First-principles data

FeSi-type cobalt monosilicide, Be_Si, 6.25% Be doping by r²SCAN -> total spin magnetic moment of the cell 2.045 Bohr magnetons, maximum local spin moment 0.757 Bohr magnetons
LiAgSO₄ [I4̄], Mn_Ag, 1 of 5 replaced by GGA-PBEsol (remark: doubtful: the moment doesn't fit the electron count, so bands are partly filled on this k-mesh) -> total spin magnetic moment of the cell 4.761 Bohr magnetons, maximum local spin moment 4.267 Bohr magnetons
CuAlSSe [Cc], Sn substituting for Al, 1 in 10 by LDA (remark: doubtful: the moment doesn't fit the electron count, so bands are partly filled on this k-mesh) -> total spin magnetic moment of the cell 0.853 Bohr magnetons, maximum local spin moment 0.105 Bohr magnetons
HfZrO4 [I41md], Ta substituting for Hf, 1 in 4 by r2SCAN+D3(BJ)-ATM -> total spin magnetic moment of the cell 1 Bohr magnetons, maximum local spin moment 0.463 Bohr magnetons
gahnite (zinc aluminate), Fe_Al, 1 of 16 replaced by GGA-PBEsol -> total spin magnetic moment of the cell 5 Bohr magnetons, maximum local spin moment 3.920 Bohr magnetons
iridium, Co_Ir, 6.25% Co doping by GGA-PBEsol (remark: doubtful) -> total spin magnetic moment of the cell 1.676 Bohr magnetons, maximum local spin moment 1.436 Bohr magnetons
magnesium copper gallium selenide Mg₂CuGaSe₄ [I4̄2m], As_Se, 1 of 20 replaced by r²SCAN -> total spin magnetic moment of the cell 1 Bohr magnetons, maximum local spin moment 0.251 Bohr magnetons
strontium nickel hydride SrNiH₆ [R3̄m], Va_H×, cell size N_atoms = 32 by r²SCAN -> total spin magnetic moment of the cell 1 Bohr magnetons, maximum local spin moment 0.480 Bohr magnetons
Co₇Cu intermetallic [Fm3̄m], Va_Co× (next to 12 Co), cell size N_atoms = 32 by GGA-PBEsol (remark: doubtful) -> total spin magnetic moment of the cell 44.61 Bohr magnetons
magnesium manganese chloride MgMn₂Cl₆ [C2/m], Va_Cl× (next to 2 Mg and 1 Mn), cell size N_atoms = 36 by r²SCAN (remark: not the ground state; doubtful: the run may have ended in a false, metastable or unconverged electronic or spin state) -> total spin magnetic moment of the cell 39 Bohr magnetons
Sc4N2Se3 [C2/m], neutral Sc vacancy (3-fold site), 27-atom cell by MS-PBEl -> total spin magnetic moment of the cell 3.002 Bohr magnetons, maximum local spin moment 0.504 Bohr magnetons
HP-bismuth oxide, Si_Bi (3-fold site), 1 of 16 replaced by N12 (remark: doubtful: the moment doesn't fit the electron count, so bands are partly filled on this k-mesh) -> total spin magnetic moment of the cell 0.778 Bohr magnetons, maximum local spin moment 0.057 Bohr magnetons
alumina [Pbcn], Zn_Al, 1 of 16 replaced by AM05 -> total spin magnetic moment of the cell 1 Bohr magnetons, maximum local spin moment 0.174 Bohr magnetons
wurtz-stannite copper zinc silicon sulfide, In_Zn, 1 of 4 replaced by r²SCAN -> total spin magnetic moment of the cell 1 Bohr magnetons, maximum local spin moment 0.248 Bohr magnetons
SrTiSi₂O₇ [Cmcm], Fe_Si, 1 of 8 replaced by r²SCAN -> total spin magnetic moment of the cell 4 Bohr magnetons, maximum local spin moment 3.031 Bohr magnetons
IrCoZn intermetallic [I4mm], Cu_Co, 1 of 9 replaced by GGA-PBEsol (remark: doubtful) -> total spin magnetic moment of the cell 8.609 Bohr magnetons